When a surface Zn atom (bonded to 3 O, and to O of the adsorbate; 1.5 Å below the adsorbate-free surface's top heavy atom) beside intact adsorbed CO2 on bare amorphous InGaZnO4 (coverage 0.86 per nm²) is calculated with PBEsol ΔSCF on r2SCAN+rVV10 geometries (remark: its lab check passed, but had no case like this; one small patch, and a learned potential made the glass; a bond of the surface opens), the core-level Zn 2p3/2 binding-energy shift (relative to the substrate's own line) is 0.34 eV.

When a surface Zn atom (bonded to 5 O; 1.1 Å below the adsorbate-free surface's top heavy atom; one of 2 alike) beside intact adsorbed aniline on hydroxyl-terminated wurtzite ZnO(0001) with bridging OH at a surface density of 5.6 nm⁻² (adsorbate coverage of 0.92 per nm²) is calculated with PBEsol ΔSCF on r2SCAN+rVV10 geometries (remark: the slab has an unscreened polarization field; the slab's own field lowers the top's lines by roughly 0.2 eV against the substrate's; a bond of the surface opens), the core-level Zn 2p3/2 binding-energy shift (relative to the substrate's own line) is -0.08 eV.